Calculated properties

- VFe3N (Pm-3m): PBEsol (remark: doubtful) density of states within about 0.2 eV of the Fermi energy 1.077 states/eV per atom, spin polarization near the Fermi level -4.11 %, largest on-site spin moment 1.340 Bohr magnetons
- EuGe2-type CaSi2 (P-3m1): PBE density of states within about 0.2 eV of the Fermi energy 0.184 states/eV per atom, average Fermi velocity 6.358 10⁵ m/s, direction-averaged ωp 3.088 eV, basal-plane Drude plasma energy ħω_p 3.346 eV, intraband plasma frequency ωp (E ∥ c) 2.493 eV, directionally averaged resistivity–mean free path product 35.11 10⁻¹⁶ Ω m²
- HCoSe2 (Cmcm): AM05 density of states within about 0.2 eV of the Fermi energy 0.359 states/eV per atom
- TaSi3C2Ge2 (Pm), +0.8% uniaxial strain along [100]: PBEsol density of states within about 0.2 eV of the Fermi energy 0.183 states/eV per atom
- MoReS2Se2 (P3m1): optB88-vdW density of states within about 0.2 eV of the Fermi energy 0.626 states/eV per atom
- SnMoSe4 (P2/m): rev-vdW-DF2 density of states within about 0.2 eV of the Fermi energy 0.551 states/eV per atom
- Hf2ZrTiSi4 (Pm), (001)-plane biaxial strain: +4.5%: SCAN density of states within about 0.2 eV of the Fermi energy 0.273 states/eV per atom
- NbGe2 (I4/mmm): PBE density of states within about 0.2 eV of the Fermi energy 0.316 states/eV per atom, average Fermi velocity 6.908 10⁵ m/s, isotropic shear modulus μ (Hill approximation) 114.2 GPa, VRH Young's modulus 269.0 GPa, C11 225.7 GPa, C12 112.2 GPa
- W2MoGeSi5 (I4mm): rSCAN density of states within about 0.2 eV of the Fermi energy 0.075 states/eV per atom
- CuIn2SnO6 (P-6m2), at a pressure of 20 GPa: PBEsol density of states within about 0.2 eV of the Fermi energy 0.260 states/eV per atom, spin polarization near the Fermi level 63.24 %, largest on-site spin moment 0.480 Bohr magnetons
- GaBSb2 (R3m), lattice fixed to that of InBSb2: SCAN (remark: doubtful) density of states within about 0.2 eV of the Fermi energy 0.068 states/eV per atom
- MnFeNi6 (P4/mmm), (001)-plane biaxial strain: +1%: PBEsol density of states within about 0.2 eV of the Fermi energy 0.781 states/eV per atom, spin polarization near the Fermi level -31.17 %, largest on-site spin moment 3.257 Bohr magnetons, strain-induced change in total energy 1.753 meV/atom, mean in-plane stress (negative in compression) 2.622 GPa
- Sb2TiAlO6 (Pmm2), at a pressure of 7.5 GPa: WC density of states within about 0.2 eV of the Fermi energy 0.229 states/eV per atom, spin polarization near the Fermi level 39.09 %, largest on-site spin moment 0.354 Bohr magnetons
- K2PbCuCl6 (Fm-3m), at a pressure of 0.5 GPa: PBE+D3(BJ) (remark: doubtful) density of states within about 0.2 eV of the Fermi energy 0.177 states/eV per atom
- Mo: LDA density of states within about 0.2 eV of the Fermi energy 0.641 states/eV per atom, average Fermi velocity 7.721 10⁵ m/s, isotropic shear modulus μ (Hill approximation) 129.4 GPa, VRH Young's modulus 339.6 GPa, C11 525.5 GPa, C12 188.2 GPa [expt.: shear modulus 125.6 GPa, Young's modulus 330 GPa (bcc), C11 463.7 GPa (bcc, 298 K), C12 179 GPa (single crystal)]
- Re2AlB2 (Cmmm), lattice fixed to that of Mn2AlB2: PBEsol density of states within about 0.2 eV of the Fermi energy 0.256 states/eV per atom
- CuInSe2 (C2/m): PBE density of states within about 0.2 eV of the Fermi energy 0.432 states/eV per atom, average Fermi velocity 4.392 10⁵ m/s
- B3SbN2As2 (P3m1): PBEsol density of states within about 0.2 eV of the Fermi energy 0.156 states/eV per atom
- HgGaTe2 (P-6m2): PBE+D3(BJ) density of states within about 0.2 eV of the Fermi energy 0.212 states/eV per atom
- V3S4Se2 (P-3m1), uniaxial strain ε = +1% along [11-20]: PBE+D2 (remark: doubtful) density of states within about 0.2 eV of the Fermi energy 0.758 states/eV per atom
- FeMnCdPb (P4mm), at a pressure of 3 GPa: WC density of states within about 0.2 eV of the Fermi energy 0.868 states/eV per atom, average Fermi velocity 2.717 10⁵ m/s, spin polarization near the Fermi level -57.82 %, largest on-site spin moment 3.466 Bohr magnetons
- L12 YAl3: PBEsol density of states within about 0.2 eV of the Fermi energy 0.315 states/eV per atom, average Fermi velocity 7.796 10⁵ m/s, isotropic shear modulus μ (Hill approximation) 65.59 GPa, VRH Young's modulus 155.1 GPa, C11 165.1 GPa, C12 39.38 GPa
- TiTaGeSi3 (C2), at a pressure of 4.5 GPa: PBEsol density of states within about 0.2 eV of the Fermi energy 0.250 states/eV per atom
- SnSi2 (Imma), strained +1.5% in shear between [100] and [001]: PBEsol density of states within about 0.2 eV of the Fermi energy 0.123 states/eV per atom, strain-induced change in total energy 0.876 meV/atom, shearing stress 0.750 GPa